Simulation summary

compound & space group & system & method & remark & result \\
\hline
Cd5S2Se2Te & R3m & - & PET-MAD-S 1.6 (machine-learned potential) & without LO-TO splitting & ω$_{max}$(Γ) 237 cm-1 \\
rhombohedral SrSb$_2$SnO$_6$ & R3 & +3% uniaxial strain parallel to [0001] & HSE12 & - & theoretical band gap E$_g$ 4.68 eV \\
rhombohedral Ca$_2$IrNi & R3m & - & HSEsol & - & magnetic moment per atom 0.06 Bohr magnetons per atom \\
orthorhombic MgZn$_2$S$_2$Te & Imm2 & - & r2SCAN & - & length of lattice vector a 4.033 Å; cell parameter along the b axis 4.084 Å; unit cell dimension c 17.15 Å; density ρ 4.076 g/cm3; average nearest-neighbor distance ⟨d$_{NN}$⟩ 2.430 Å \\
monoclinic TiTaAl$_2$ & P2/m & - & PET-OMat-S (machine-learned potential) & - & softest optical mode frequency at q = 0 (negative if unstable) 109.9 cm-1 \\
monoclinic ZrSn$_2$S$_4$Se$_2$ & Cm & +1.5% (010) biaxial strain & r2SCAN+D3(BJ) & - & length of lattice vector a 13.86 Å; cell parameter along the b axis 3.701 Å; unit cell dimension c 9.091 Å; density ρ 4.543 g/cm3; average nearest-neighbor distance ⟨d$_{NN}$⟩ 2.585 Å; shortest Se–neighbor distance in the first coordination shell 2.651 Å \\
trigonal PbSi$_2$CGe$_2$ & P3m1 & +2% (11-20) biaxial strain & PET-OMat-S (machine-learned potential) & - & atomic volume 21.6 Å³/atom \\
cubic Ba$_2$GaSbO$_6$ & Fm-3m & - & r2SCAN & - & K$_0$ 161 GPa \\
Na2NiZnO4 & P2/m & - & HSE06 & doubtful & theoretical band gap E$_g$ 1.18 eV \\
tetragonal Ga$_2$AlP$_2$Sb & I-4m2 & - & PET-OMAD-S (machine-learned potential) & without LO-TO splitting & ω$_{max}$(Γ) 408 cm-1 \\
orthorhombic ordered Mg$_{0.25}$Hg$_{0.75}$S$_{0.25}$Te$_{0.75}$ & Amm2 & - & HSE06 & - & theoretical min. direct gap 0.348 eV \\
tetragonal Ta$_2$CoRu$_5$ & I4/mmm & at 3 GPa & WC & - & theoretical band gap E$_g$ 0.00 eV \\